Within r²SCAN+rVV10, TlGa2I3 (No. 139) is found to have an electron band mass of 0.35 m₀.